DFT results

TiAgAl2 in P4/mmm, (110) surface, 10.2 Å film
functional: EAM (force field)
surface energy: 1.05 J/m²

Ga3AsPN in P21
functional: LDA
atomic volume: 17.1 A^3/atom